First-principles data

r2SCAN gives HgCdI4 (P2/m) a magnetization M of 0.00 Bohr magnetons per atom.

r2SCAN gives Sc₁₄LiNa₆As₇S₁₄ (R3̄) a magnetization M of 0.00 Bohr magnetons per atom.

HSEsol predicts that Mg₃Te₂Se₂ (P2₁/c) has a magnetization M of 0.00 Bohr magnetons per atom.

r2SCAN+rVV10 predicts that Cu5AlTe4 (I-42m) has a magnetization M of 0.00 Bohr magnetons per atom.

r2SCAN+rVV10 gives TcMo₂VU₈ (P6mm) a magnetization M of 0.00 Bohr magnetons per atom.

HSE06 gives SnRaO₃ (Pm3̄m) a magnetization M of 0.00 Bohr magnetons per atom.

r2SCAN predicts that Li6ZnO4 (P42/nmc) has a magnetization M of 0.00 Bohr magnetons per atom.

r2SCAN+D4 predicts that NbTaO₂I₄ (P1) has a magnetization M of 0.00 Bohr magnetons per atom.

r2SCAN+rVV10 predicts that Si3Se2S4 (Fdd2) has a magnetization M of 0.00 Bohr magnetons per atom.

HSE06 predicts that V₂Zn₃O₈ (R3̄m) has a magnetization M of 0.00 Bohr magnetons per atom.

r2SCAN gives MgLi₂SiO₄ (I4̄) a magnetization M of 0.00 Bohr magnetons per atom.

r2SCAN gives CaAl2C2 (P63/mmc) a magnetization M of 0.00 Bohr magnetons per atom.

r2SCAN+rVV10 gives Ca₄O₂F₆ (Cmmm) a magnetization M of 0.00 Bohr magnetons per atom.

r2SCAN+rVV10 predicts that Ga3AlSb4 (I-42m) has a magnetization M of 0.00 Bohr magnetons per atom.

r2SCAN+U gives TiNiSi₂O₇ (P1) (remark: the magnetic order is undecided) a magnetization M of 0.00 Bohr magnetons per atom.

HSE06 predicts that AlCdRbTe₃ (C2/c) has a magnetization M of 0.00 Bohr magnetons per atom.